Simulation summary

formula	space group	case	functional	remark	result
Hg2NiTeO6	R-3	neutral O vacancy, 40-atom cell	BEEF-vdW	not the ground state	net spin magnetization integrated over the cell 8 Bohr magnetons; maximum local spin moment 1.587 Bohr magnetons
NbRh	P21/m	(010) surface, 9.1 Å film	HSE06	-	workfunction 4.5 eV
(100) monoclinic Sc4TiO4Se4 surface	C2/m, No. 12	film thickness 6.6 Å	r²SCAN	-	workfunction 3.7 eV
monoclinic CaPb2SnTe3S	Pm, No. 6	-	HSE06	-	ΔEf -0.8 eV per atom
tetragonal InAl5	P4/mmm, No. 123	-	GAM	-	cell volume per atom 17 Å³ per atom
tetragonal Mo4Cr3	I4/mmm, No. 139	-	HSE06	doubtful: it includes the strain energy of another functional's geometry	ΔEf 0.5 eV per atom
(001) orthorhombic Y2CuTe surface	Cmcm, No. 63	film thickness 8.7 Å	WC	-	density of states within about 0.2 eV of the Fermi energy 0.845 states/eV per atom
tetragonal Na3AuO2	P42/mnm, No. 136	magnesium on the gold site, 1 out of 8	r²SCAN	-	net spin magnetization integrated over the cell 1 Bohr magnetons; maximum local spin moment 0.035 Bohr magnetons
(010) orthorhombic Sr3InAlSi2 surface	Imm2, No. 44	film thickness 9.5 Å	HSE12s	doubtful: it includes the strain energy of another functional's geometry	surface formation energy 0.8 J m-2
monoclinic WNbV2C3	Cm, No. 8	-	r²SCAN	-	unit-cell parameter a 5.177 Å; b-axis lattice constant 2.990 Å; c-axis length 9.889 Å; mass per unit volume 9.137 g/cm^3; mean NN distance 2.083 Å; mean interatomic distance between vanadium and its 3 nearest neighbouring atoms 2.046 Å
(010) orthorhombic CaMg5Ag2 surface	Immm, No. 71	film thickness 4.3 Å	PBEsol	-	surface formation energy 0.8 J m-2
Hf2Ti2SnS10	-	ultrathin sheet	HSE06	-	calculated largest energy gap near the Fermi level 1.486 eV; calculated HOMO-LUMO gap 1.486 eV
tetragonal AuCu3Zn4	P4/mmm, No. 123	tin on the zinc site, 1 out of 16	r²SCAN	-	substitution energy E_sub 1.0 eV
(010) orthorhombic Mg2CdS2Se surface	Cmc21, No. 36	film thickness 7.1 Å	LDA	doubtful: it includes the strain energy of another functional's geometry	surface formation energy 0.5 J m-2
monoclinic In3GaSe4	Cm, No. 8	ultrathin sheet, 1 ML	LDA	doubtful	mh* (harmonic average over directions) 5.648 m_e
MnSe2O5	C2/c	(001) surface, 7.6 Å film	r²SCAN	-	ionization potential (IP) 5.0 eV